{"compound": "bixbyite indium oxide", "system": "Cr at the In position, charge +1, spin 1, on the In site with 6 O at a mean 2.19 Å, about C2 symmetry, nucleus: In with 6 O at 2.11 to 2.26 Å, 3.83 Å from the atom with the most spin, mean of 2 alike", "method": "PBEsol on HSE06 geometries", "remark": "the isotropic part lacks core polarization", "A_iso(¹¹⁵In) [MHz]": 16.5, "b(¹¹⁵In) (A∥ = a + 2b) [MHz]": -0.44}
{"compound": "monoclinic IGZO", "space_group": "P2/m, No. 10", "system": "Hg at the Ga position, Ga and Zn ordered in rows, charge 0, spin 1/2, about Cs symmetry, nucleus: In with 6 O at 2.15 to 2.22 Å, 5.67 Å from the atom with the most spin, mean of 2 alike", "method": "r²SCAN on HSE06 geometries", "remark": "the isotropic part lacks core polarization", "A_iso(¹¹⁵In) [MHz]": -27.5, "b(¹¹⁵In) (A∥ = a + 2b) [MHz]": 0.51}